{"formula": "Sc2SnGe", "sg": "C2/m", "xc": "PET-MAD, harmonic, on a structure that the potential relaxed and DFT didn't", "lowest Γ-point optical phonon frequency from a machine-learned potential (negative if imaginary) [1/cm]": 24, "ω_max(Γ) (MLIP, no LO-TO splitting) [1/cm]": 275, "lowest phonon frequency at cell-doubling wavevectors from a machine-learning potential (negative if imaginary) [1/cm]": 14, "MLIP minimum phonon frequency ω_min (negative if imaginary, otherwise 0) [1/cm]": 0, "upper limit of the phonon spectrum predicted by an ML potential [1/cm]": 275, "mean phonon frequency ⟨ω⟩ (MLIP) [1/cm]": 164}
{"formula": "LaNiB", "sg": "No. 2", "xc": "DFT-r2SCAN", "E_f [eV per atom]": -0.33}
{"formula": "CuWF8", "sg": "C2/c", "xc": "r²SCAN+rVV10", "volume per atom [A^3/atom]": 12.2}
{"formula": "Mo3TcO12", "sg": "No. 1", "xc": "r²SCAN+U", "E_f [eV per atom]": -1.80}
{"formula": "YPdAs", "sg": "No. 62", "xc": "r²SCAN+rVV10", "volume per atom [A^3/atom]": 19.0}
{"formula": "Nb4Ge3", "sg": "No. 162", "xc": "DFT-r2SCAN", "volume per atom [A^3/atom]": 16.6}
{"formula": "TiMo3Sn2", "sg": "No. 156", "xc": "DFT-r2SCAN", "remark": "the magnetic order is undecided", "net spin moment [Bohr magnetons per atom]": 0.03}
{"formula": "LiGeTe2", "sg": "No. 10", "xc": "r²SCAN+rVV10", "shear modulus [GPa]": 15, "E [GPa]": 38}
{"formula": "Ti4Mn2InSn", "sg": "No. 115", "case": "double counting: fixed, bands: pbesol, kelvin: 600", "xc": "PBEsol+DMFT at 600 K with a fixed double counting", "DMFT magnetic-ion character of the band-edge states (lesser of the two edge values, 0 if there is no gap or a broad band defines it) [%]": 0.00}
{"formula": "ScOBr (scandium oxide bromide)", "sg": "No. 59", "case": "(001) facet", "xc": "r²SCAN+D4", "surface energy [J m-2]": 0.09}
{"formula": "CoWO3(SeO4)", "sg": "No. 4", "xc": "r²SCAN+U+rVV10", "volume per atom [A^3/atom]": 12.9}
{"formula": "Sr3Au2O4", "sg": "No. 164", "xc": "DFT-r2SCAN", "calculated min. direct gap [eV]": 2.30}